Simulation summary

According to BEEF-vdW on rev-vdW-DF2 geometries, an ordered monolayer of the phosphonic acid C4H11O3P (R-PO(OH)2 → RPO3* + H2, R = butyl) on unmodified copper (111) (4.55 molecules per nm², 1 per cell) (remark: this kind of calculation missed its lab check; such changes were mostly too negative) has a change in work function on coating of -0.94 eV. According to rev-vdW-DF2, an ordered monolayer of the phosphonic acid C18H39O3P (R-PO(OH)2 → RPO3H* + H*, R = octadecyl, H* on a surface anion) on bare α-Al2O3(0001) (3.41 molecules per nm², 2 per cell) (remark: this kind of calculation missed its lab check; such changes were mostly too negative; protons moved, so the layer isn't quite the equation's product; includes a rearrangement of the surface) has a change in work function on coating (the step in the vacuum level, with no band bending) of -0.06 eV. According to BEEF-vdW on rev-vdW-DF2 geometries, an ordered monolayer of the amine C6H7N (R-NH2 → RNH2*, R = phenyl) on unmodified tungsten (110) (3.54 molecules per nm², 1 per cell) (remark: this kind of calculation missed its lab check; such changes were mostly too negative) has a change in work function on coating of -2.06 eV. According to rev-vdW-DF2, an ordered monolayer of the thiol C10H5F17S (R-SH → RS* + H*, R = 1H,1H,2H,2H-perfluorodecyl, H* on a surface anion) on HfO$_{2}$($\bar{1}$11) (monoclinic, clean surface) (2.29 molecules per nm², 1 per cell) (remark: this kind of calculation missed its lab check; such changes were mostly too negative) has a change in work function on coating (the step in the vacuum level, with no band bending) of -0.40 eV.